First-principles data

Calculations on Be diffusion by exchange with a vacancy in Mo (molybdenum) (space group Im3̄m, #229) (replacing molybdenum, with a molybdenum-site vacancy as its partner) with optB86b-vdW on r2SCAN geometries (remark: not checked against measurements) yield a migration barrier (in all three dimensions) of 1.09 eV, a top of the highest hop in which the guest moves (above the lowest guest-vacancy pair) of 0.39 eV and a solute-vacancy binding energy (positive if they attract) of -0.07 eV.
Calculations on Bi diffusion by exchange with a vacancy in TiSi₂ (titanium disilicide) (space group Cmcm, #63) (replacing silicon, paired with a silicon vacancy, with a < c < b) with PBEsol on r2SCAN geometries (remark: not checked against measurements; activation energies built on it missed their lab check) yield a migration barrier (within the (010) plane) of 1.22 eV, a upper bound on the migration barrier (in all three dimensions) of 2.86 eV and a top of the highest hop in which the guest moves (above the lowest guest-vacancy pair) of 0.45 eV.
Calculations on diffusion of the interstitial C in bulk NiSi2 with DFT-PBEsol (remark: the same calculation in r2SCAN missed its lab check) yield a migration barrier of 0.50 eV.
With DFT-r2SCAN, we obtain for an isolated Si adatom on C11b-phase WSi₂(103) with Si/W termination (without surface reconstruction) (remark: this method missed its lab check on pure metals' adatoms; this ideal face wouldn't be stable in equilibrium) a migration barrier (along [010]) of 0.37 eV, a migration barrier counted from the lowest metastable state on its path (along [010]) of 0.10 eV, a migration barrier (across [010]) of 0.89 eV and a migration barrier counted from the lowest metastable state on its path (across [010]) of 0.84 eV.
Calculations on Ta migration by the vacancy mechanism in Au (space group Fm-3m) (path: the lowest for long-range travel, on Au's site, paired with a vacancy of Au) with DFT-r2SCAN yield a migration barrier of 1.70 eV.
With DFT-r2SCAN, we obtain for Σ3 (112)[11̄0] symmetric tilt grain-boundary diffusion of the substitutional S–vacancy pair, vacancy on Al sites, in CsCl-type RhAl (remark: not checked against measurements) a migration barrier (along [1-10]) of 2.64 eV, a migration barrier (along [11-1]) of 3.19 eV, a migration barrier in the easiest direction minus the bulk's of 0.52 eV and a migration barrier in the easiest direction minus the bulk's, plus the segregation energy of -0.66 eV.
With PBEsol on r2SCAN geometries, we obtain for Si migration by the vacancy mechanism in NiAl (space group Pm-3m) (starting from Si on Ni's site and a vacancy of Ni, whose lowest pair has Si moved to Al's site) (remark: not checked against measurements; an upper bound; activation energies built on it missed their lab check) a migration barrier (in all three dimensions) of 2.06 eV and a top of the highest hop in which the guest moves (above the lowest guest-vacancy pair) of 1.04 eV.
Calculations on interstitial Cl diffusion in GaSb (gallium antimonide) (path: the lowest for long-range travel, charge -1) with DFT-HSE06 (remark: not checked against measurements) yield a migration barrier of 1.03 eV.
Calculations on Sc diffusion by exchange with a vacancy in Pd₂Si (palladium silicide) (space group P6̄2m, #189) (replacing palladium, with a palladium-site vacancy as its partner) with PBEsol on r2SCAN geometries (remark: not checked against measurements; activation energies built on it missed their lab check) yield a migration barrier (within the (001) plane) of 1.39 eV, a upper bound on the migration barrier (in all three dimensions) of 2.10 eV and a top of the highest hop in which the guest moves (above the lowest guest-vacancy pair) of 1.19 eV.
With optB86b-vdW on r2SCAN geometries, we obtain for Be diffusion by exchange with a vacancy in Ti (titanium) (space group P6₃/mmc, #194) (replacing titanium, with a titanium-site vacancy as its partner) (remark: not checked against measurements) a migration barrier (within the (001) plane) of 0.94 eV, a upper bound on the migration barrier (in all three dimensions) of 1.10 eV, a top of the highest hop in which the guest moves (above the lowest guest-vacancy pair) of 0.94 eV and a solute-vacancy binding energy (positive if they attract) of 0.01 eV.
Calculations on interstitial Pt diffusion in IrO₂ (iridium dioxide) (space group P4₂/mnm, #136) with RPBE on r2SCAN geometries (remark: not checked against measurements; a structure wasn't relaxed in its final electronic state) yield a migration barrier (along [001]) of 0.35 eV, a migration barrier (in all three dimensions) of 1.82 eV and a solution energy at the highest saddle (against bulk Pt) of 6.57 eV.
With PBEsol on r2SCAN geometries, we obtain for K diffusion by exchange with a vacancy in WC (tungsten carbide) (space group P6̄m2, #187) (replacing tungsten, with a tungsten-site vacancy as its partner) (remark: not checked against measurements; activation energies built on it missed their lab check) a migration barrier (within the (001) plane) of 4.95 eV, a upper bound on the migration barrier (in all three dimensions) of 4.95 eV and a top of the highest hop in which the guest moves (above the lowest guest-vacancy pair) of 1.71 eV.
Calculations on interstitial Os diffusion in VN (vanadium mononitride) (space group P6̄m2, #187) with PBEsol on r2SCAN geometries (remark: not checked against measurements) yield a migration barrier (within the (001) plane) of 1.60 eV, a migration barrier (in all three dimensions) of 1.60 eV, a solution energy at the highest saddle (against bulk Os) of 14.71 eV, an energy of the true interstitial above the lowest form, where it takes a host atom's site of 1.29 eV and a migration barrier as a true interstitial, never resting on a host atom's site of 0.65 eV.
Calculations on Be diffusion by exchange with a vacancy in NbAl₃ (niobium trialuminide) (space group I4/mmm, #139) (replacing aluminum, with an aluminum-site vacancy as its partner) with RPBE on r2SCAN geometries (remark: not checked against measurements; activation energies built on it missed their lab check) yield a migration barrier (within the (001) plane) of 1.15 eV, a upper bound on the migration barrier (in all three dimensions) of 1.15 eV and a top of the highest hop in which the guest moves (above the lowest guest-vacancy pair) of 1.15 eV.
Calculations on vacancy-mediated In diffusion on the Ag sublattice in Ag (elemental silver) (path: the lowest for long-range travel) with RPBE yield a migration barrier of 0.55 eV.
With PBEsol on r2SCAN geometries, we obtain for Sc migration by the vacancy mechanism in Ti3SiC2 (space group P63/mmc) (on Si's site, paired with a vacancy of Si) (remark: not checked against measurements; activation energies built on it missed their lab check) a migration barrier (within the (001) plane) of 0.96 eV and a top of the highest hop in which the guest moves (above the lowest guest-vacancy pair) of 0.87 eV.
With optB86b-vdW on r2SCAN geometries, we obtain for Zr migration by the vacancy mechanism in V2AlC (space group P63/mmc) (on Al's site, paired with a vacancy of Al) (remark: not checked against measurements; an upper bound; activation energies built on it missed their lab check) a migration barrier (within the (001) plane) of 0.82 eV and a top of the highest hop in which the guest moves (above the lowest guest-vacancy pair) of 0.69 eV.
With DFT-PBEsol, we obtain for diffusion of the Cu vacancy along the coincidence interface of Al-terminated θ-CuAl2(001) with Ta-terminated WC-type TaN(0001) (3:15 coincidence cell, rotation angle 15°, TaN strained by 0.1% and -3.7%) (remark: the same calculation in r2SCAN missed its lab check; an idealized interface) a migration barrier (along [010]) of 1.05 eV, a migration barrier (along [-100]) of 1.05 eV, a migration barrier in the easiest direction minus the bulk's of 0.27 eV and a migration barrier in the easiest direction minus the bulk's, plus the segregation energy of -0.34 eV.
With RPBE, we obtain for diffusion of the pair of substitutional Al and a vacancy on Si sites in bulk tetragonal MoSi2 (remark: the same calculation in r2SCAN missed its lab check) a migration barrier of 0.56 eV.
Calculations on Co diffusion by exchange with a vacancy in TiSi (titanium monosilicide) (space group Pnma, #62) (Ti-site substitution plus Ti vacancy, b < c < a cell convention) with PBEsol on r2SCAN geometries (remark: not checked against measurements; activation energies built on it missed their lab check) yield a migration barrier (along [010]) of 3.22 eV, a upper bound on the migration barrier (in all three dimensions) of 3.71 eV and a top of the highest hop in which the guest moves (above the lowest guest-vacancy pair) of 1.44 eV.
With RPBE, we obtain for diffusion of the pair of substitutional Ti and a vacancy on Si sites along the (011) twin boundary in MnP-type NiSi (remark: not checked against measurements) a migration barrier (along [100]) of 1.43 eV, a migration barrier (along [01-1]) of 1.43 eV, a migration barrier in the easiest direction minus the bulk's of 0.37 eV and a migration barrier in the easiest direction minus the bulk's, plus the segregation energy of 0.04 eV.